First-principles data

Calculations on the NCO⁻ + GeH3 fragmentation channel in DEA to gaseous GeH3(NCO) with CCSD(T)//ωB97X-D3(BJ) (remark: not checked against measurements) yield a thermodynamic threshold (T = 0 K) of 0.62 eV.
With r2SCAN-D4//ωB97X-D3(BJ), we obtain for the gas-phase dissociative electron attachment e⁻ + Mo(cod) → Mo⁻ + cod (cod: 1,5-cyclooctadiene) (remark: not checked against measurements) a thermodynamic threshold (T = 0 K) of 1.46 eV.
With PBE0-D3(BJ)//ωB97X-D3(BJ), we obtain for the gas-phase ion-pair formation e⁻ + SiFBrI2 → SiFBrI⁺ + I⁻ + e⁻ (remark: not checked against measurements) a thermodynamic threshold (T = 0 K) of 7.86 eV.
With PBE0-D3(BJ)//ωB97X-D3(BJ), we obtain for the gas-phase dissociative ionization e⁻ + Si(nPr)Cl2 → SiCl2⁺ + nPr + 2 e⁻ (remark: not checked against measurements) a thermodynamic threshold (T = 0 K) of 11.49 eV.
Calculations on the gas-phase ion-pair formation e⁻ + HfCpBr → HfCp⁺ + Br⁻ + e⁻ with B2GP-PLYP-D3(BJ)//ωB97X-D3(BJ) (remark: not checked against measurements; a ground state's spin is unsure) yield a thermodynamic threshold (T = 0 K) of 7.58 eV.
With PBE0-D3(BJ)//ωB97X-D3(BJ), we obtain for the gas-phase dissociative ionization e⁻ + InMe(iBu) → In(iBu) + CH3⁺ + 2 e⁻ (remark: not checked against measurements) a thermodynamic threshold (T = 0 K) of 11.16 eV.
Calculations on the gas-phase dissociative electron attachment e⁻ + Ta(NtBu)(NMe2)2 → Ta(NMe2)2 + NtBu⁻ with ωB97M-V//ωB97X-D3(BJ) (remark: not checked against measurements) yield a thermodynamic threshold (T = 0 K) of 5.54 eV.
Calculations on the gas-phase dissociative ionization e⁻ + VO(OMe)2 → VO(OMe) + OCH3⁺ (rearranged) + 2 e⁻ with CCSD(T)//ωB97X-D3(BJ) (remark: not checked against measurements; some of this molecule's thresholds have a large triples correction) yield a thermodynamic threshold (T = 0 K) of 11.80 eV.
With B2GP-PLYP-D3(BJ)//ωB97X-D3(BJ), we obtain for the dissociative attachment process e + SnH3(OH) → H⁻ + SnH2(OH) in the gas phase (remark: not checked against measurements) a thermodynamic threshold (T = 0 K) of 2.56 eV.
With PBE0-D3(BJ)//ωB97X-D3(BJ), we obtain for the gas-phase dissociative ionization e⁻ + Ru(Me-amd)2(CO) → Ru(Me-amd)(CO)⁺ + Me-amd + 2 e⁻ (Me-amd: N,N'-dimethylacetamidinato) (remark: not checked against measurements) a thermodynamic threshold (T = 0 K) of 9.94 eV.
With ωB97M-V//ωB97X-D3(BJ), we obtain for gas-phase formation of the bare Co⁺ ion via e⁻ + Co(SiCl3) → Co⁺ + SiCl3 + 2e⁻ (remark: not checked against measurements) a thermodynamic threshold (T = 0 K) of 10.10 eV.
Calculations on the gas-phase dissociative ionization e⁻ + ZnH(SMe) → Zn(SMe) + H⁺ + 2 e⁻ with CCSD(T)//ωB97X-D3(BJ) (remark: not checked against measurements) yield a thermodynamic threshold (T = 0 K) of 16.95 eV.
With PBE0-D3(BJ)//ωB97X-D3(BJ), we obtain for the gas-phase ion-pair formation e⁻ + Ta(NtBu)(NEtMe)2 → Ta(NEtMe)2⁺ (rearranged) + NtBu⁻ + e⁻ (remark: not checked against measurements; a ground state's spin is unsure) a thermodynamic threshold (T = 0 K) of 10.98 eV.
With PBE0-D3(BJ)//ωB97X-D3(BJ), we obtain for electron-attachment-induced O2CH loss from gas-phase Mg(O2CH)2 giving Mg(O2CH)⁻ (remark: not checked against measurements) a thermodynamic threshold (T = 0 K) of 4.37 eV.
With ωB97M-V//ωB97X-D3(BJ), we obtain for the PF3⁻ + Pt(PF3)3 fragmentation channel in DEA to gaseous Pt(PF3)4 (remark: not checked against measurements) a thermodynamic threshold (T = 0 K) of 1.62 eV.
Calculations on the gas-phase dissociative ionization e⁻ + CoClBr → CoBr + Cl⁺ + 2 e⁻ with B2GP-PLYP-D3(BJ)//ωB97X-D3(BJ) (remark: not checked against measurements; spin-contaminated; an electronic state is unsure) yield a thermodynamic threshold (T = 0 K) of 17.48 eV.
Calculations on the gas-phase dissociative ionization e⁻ + Mn(MeCp)(CO)2 → Mn(MeCp)(CO)⁺ + CO + 2 e⁻ with r2SCAN-D4//ωB97X-D3(BJ) (remark: not checked against measurements; a ground state's spin is unsure) yield a thermodynamic threshold (T = 0 K) of 8.06 eV.
With ωB97M-V//ωB97X-D3(BJ), we obtain for the gas-phase dissociative ionization e⁻ + Ir(PF3)2 → Ir(PF3) + PF3⁺ + 2 e⁻ (remark: not checked against measurements) a thermodynamic threshold (T = 0 K) of 12.75 eV.
With B2GP-PLYP-D3(BJ)//ωB97X-D3(BJ), we obtain for the gas-phase dissociative electron attachment e⁻ + Co(MeCp)H → Co(MeCp)⁻ + H (remark: not checked against measurements) a thermodynamic threshold (T = 0 K) of 1.90 eV.
Calculations on the gas-phase ion-pair formation e⁻ + GaF3(thf) → GaF2(thf)⁺ + F⁻ + e⁻ (thf: tetrahydrofuran) with r2SCAN-D4//ωB97X-D3(BJ) (remark: not checked against measurements) yield a thermodynamic threshold (T = 0 K) of 9.10 eV.
Calculations on the formation of the CFBr2⁺/Br⁻ ion pair in electron collisions with free CFBr3 molecules with ωB97M-V//ωB97X-D3(BJ) (remark: not checked against measurements) yield a thermodynamic threshold (T = 0 K) of 7.18 eV.
Calculations on the gas-phase dissociative electron attachment e⁻ + MnCp(NH2) → Mn(NH2)⁻ + Cp with r2SCAN-D4//ωB97X-D3(BJ) (remark: not checked against measurements) yield a thermodynamic threshold (T = 0 K) of 2.57 eV.
With ωB97M-V//ωB97X-D3(BJ), we obtain for the gas-phase ion-pair formation e⁻ + TiCl(NH2)2 → TiCl(NH2)⁺ + NH2⁻ + e⁻ (remark: not checked against measurements) a thermodynamic threshold (T = 0 K) of 10.48 eV.
Calculations on electron-attachment-induced CF3 loss from gas-phase Mo(CF3)Cl5 giving MoCl5⁻ with r2SCAN-D4//ωB97X-D3(BJ) (remark: not checked against measurements) yield a thermodynamic threshold (T = 0 K) of -3.37 eV.